Computed values

buckled-dimer Si0.5Ge0.5(100)p(2×2) surface without adsorbates, surface Si atom (bonded to Si and 2 Ge, and to Cl of the adsorbate; 0.7 Å below the adsorbate-free surface's top heavy atom) beside intact adsorbed MoO2Cl2, at a coverage of 0.82/nm² | r²SCAN+rVV10 (remark: one random arrangement of the alloy; at best metastable, as a reacted form is lower) | d_Si-Si 2.36 Å | bonded Si–Ge distance 2.40 Å | Si(surface)-Cl(adsorbate) bond distance 2.28 Å